Simulation summary

crystal, symmetry, case, functional, electron work function [eV]
trigonal Pd2 Te3 (10-11), "P-3m1, No. 164", Te termination above Pd and Te, r2SCAN+rVV10, 5.05
rhombohedral Co3 Mn4 (11-20), "R-3, No. 148", MnCo termination above 2 Mn, r²SCAN, 4.21
cubic Er1 P1 (110), "Fm-3m, No. 225", Er1 P1 termination above Er1 P1, r²SCAN, 3.93
rhombohedral Nb7 O21 Sr6 (11-20), "R-3, No. 148", "O (out of SrNbO) termination above a half layer of O, SrNb (out of SrNbO) and O", r²SCAN, 2.73
hexagonal Sc3In, P63/mmc, "(10-10) surface, ending in ScIn over 2 Sc", r²SCAN, 3.87
cubic Ge12 La1 Pt4 (110), "Im-3, No. 204", Ge termination above 2 Ge, r²SCAN, 4.24
orthorhombic La2 O5 Sc2 (101), "Imma, No. 74", La4O3 termination above 2 O, r²SCAN, 2.35
C15 HfCo2 (111), -, a half layer of Hf termination above Co, r²SCAN, 4.18
tetragonal Ge1 La1 P1 Ru2 (103), "I4mm, No. 107", Ru termination above P, r²SCAN, 3.83
LaMgRh, Pnma, "(100) surface, ending in Mg over La", r²SCAN, 3.04
A15 Zr3Au (100), -, Zr termination above Zr2Au, r²SCAN, 3.30
orthorhombic Ba1 Cu1 Sn2 (010), "Cmcm, No. 63", Cu termination above 2 Sn, r²SCAN, 4.59
monoclinic Fe1 Ir2 O12 Sr6 (110), "C2/m, No. 12", "a half layer of O termination above Sr, O, IrO, O, Sr, O, Sr, O and IrO", r²SCAN, 3.63
orthorhombic Ca2 Mg1 Ni2 (011), "Immm, No. 71", Mg termination above CaNi, r²SCAN, 3.28
tetragonal Co8 Pd1 (301), "I4/mmm, No. 139", Co8 Pd1 termination above Co8 Pd1, r²SCAN, 4.96
tetragonal Al8 Mn4 Zr1 (110), "I4/mmm, No. 139", 2 Mn termination above 2 Al, r²SCAN, 4.11
AlCr4Se8, F-43m, "(111) surface, ending in Cr over 3 Se", r²SCAN, 4.64
tetragonal Al3 Mn1 (001), "I4/mmm, No. 139", 2 Al termination above MnAl, r²SCAN, 4.48
tetragonal Ag2 Sc1 (101), "I4/mmm, No. 139", a half layer of Ag termination above Sc, r²SCAN, 3.80
cubic Laves phase NbBe2 (110), -, NbBe termination above Be, r²SCAN, 4.16
tetragonal Pd2 Ru1 Y3 (001), "P4/mmm, No. 123", Y termination above Ru, r²SCAN, 3.18
Y6Bi2SbTe3, C2/m, "(001) surface, ending in half a plane of Y over Bi", r2SCAN+rVV10, 3.44
BaPd2As2, P4/mmm, "(101) surface, ending in Pd over As", r²SCAN, 3.74
hexagonal Al2 I1 La2 (0001), "P63/mmc, No. 194", a half layer of I termination above La, r2SCAN+rVV10, 3.35